Compound & Case & Method & Remark & Molecular adsorption energy (negative if bound) [eV] \\
\hline
amorphous SiO2 with 4.1×10¹⁴ OH/cm² & (ethylcyclopentadienyl)(pyrrolyl)ruthenium adsorbed on a full inhibitor layer of acetic acid (bound by AcOH + OH* → C2H3O2* + H2O; 3.4 per nm²), less one molecule per cell,, 1.45 nm² cell & r²SCAN+rVV10 & not checked against measurements; one patch of a glass that a learned potential made; the slab has a lower form & -1.02 \\
amorphous Al2O3 with 7.2×10¹⁴ OH/cm² & H2 adsorbed on a full inhibitor layer of ethanethiol (bound by EtSH + OH* → C2H5S* + H2O; 4.5 per nm²), 1.11 nm² cell & optB88-vdW//r²SCAN+rVV10 & r2SCAN+rVV10 missed its lab check on layers' densities and losses; one patch of a glass that a learned potential made; the slab has a lower form & -0.07 \\
bare W(110) & 1,3-diisopropylimidazol-2-ylidene adsorbed, 1.13 nm² cell & RPBE//r²SCAN+rVV10 & not checked against measurements & -1.19 \\
amorphous Si3N4, surface groups: 4.3 NH2/nm² + 4.3 NH/nm² & (cyclopentadienyl)tris(dimethylamido)hafnium adsorbed on a full inhibitor layer of hexafluoroacetylacetone (enol) (bound by Hhfac + NH2* → C5HO2F6* + NH3; 1.7 per nm²), 1.16 nm² cell & HSE06-D3(BJ)//r²SCAN+rVV10 & not checked against measurements; one patch of a glass that a learned potential made; the slab has a lower form & -0.60 \\
bare Ru(0001) slab & MoCl5 adsorbed on a full inhibitor layer of 3-hexyne (bound by hexyne → C6H9* + ½ H2; 3.2 per nm²), less one molecule per cell,, 1.57 nm² cell & optB88-vdW//r²SCAN+rVV10 & not checked against measurements & -2.20 \\
amorphous HfO2 with 6.7×10¹⁴ OH/cm² & tricarbonyl(trimethylenemethane)ruthenium adsorbed on a full inhibitor layer of trimethoxy(propyl)silane (bound by Si(nPr)(OMe)3 + H* → SiC5H13O2* + CH4O; 2.5 per nm²), less one molecule per cell,, 1.19 nm² cell & ωB97M-V//r²SCAN+rVV10 & not checked against measurements; one patch of a glass that a learned potential made & -0.73 \\